Calculated properties

rhombohedral Ti$_3$N$_2$ [No. 167], (11-23)-oriented surface by DFT-r2SCAN (remark: on (11−23), O nearest to Ti, H to N) => DFT-r2SCAN reaction barrier for H$_2$O dissociation from the adsorbed molecular precursor 0.01 eV, DFT-r2SCAN transition-state energy for bond cleavage in H$_2$O -1.361 eV
Cu3Au-type MnZn$_3$, (111)-oriented surface by DFT-r2SCAN (remark: on (111), O next to Mn, H to Mn and Zn) => DFT-r2SCAN reaction barrier for H$_2$O dissociation from the adsorbed molecular precursor 1.10 eV, r2SCAN E$_{act}$ for surface dissociation of H$_2$O (gas-phase initial state) 0.74 eV, DFT-r2SCAN transition-state energy for bond cleavage in H$_2$O 0.738 eV
rhombohedral Ta$_8$Sn [No. 148], (10-11)-oriented surface by DFT-r2SCAN (remark: on the Ta side of (10−11), next to Ta) => DFT-r2SCAN reaction barrier for H$_2$O dissociation from the adsorbed molecular precursor 0.34 eV, DFT-r2SCAN transition-state energy for bond cleavage in H$_2$O -0.737 eV, dissociative chemisorption energy of H$_2$O with fragments on neighbouring sites at the r²SCAN level -3.04 eV
L12 TiIr3 [Pm-3m], (111) surface by DFT-r2SCAN (remark: on (111), O next to Ti, H to Ir and Ti) => DFT-r2SCAN reaction barrier for H$_2$O dissociation from the adsorbed molecular precursor 0.44 eV, dissociative chemisorption energy of H$_2$O with fragments on neighbouring sites at the r²SCAN level -1.30 eV, DFT-r2SCAN transition-state energy for bond cleavage in H$_2$O -0.364 eV
TiNiSi-type LaPtSn [Pnma], (101) surface by DFT-r2SCAN (remark: on (101), O next to La, H to La and Pt) => DFT-r2SCAN reaction barrier for H$_2$O dissociation from the adsorbed molecular precursor 0.04 eV, DFT-r2SCAN transition-state energy for bond cleavage in H$_2$O -0.92 eV
orthorhombic Ta$_3$Al [No. 63], (110)-oriented surface by DFT-r2SCAN (remark: on (110), next to Ta) => DFT-r2SCAN reaction barrier for H$_2$O dissociation from the adsorbed molecular precursor 0.39 eV, dissociative chemisorption energy of H$_2$O with fragments on neighbouring sites at the r²SCAN level -2.60 eV, DFT-r2SCAN transition-state energy for bond cleavage in H$_2$O -0.667 eV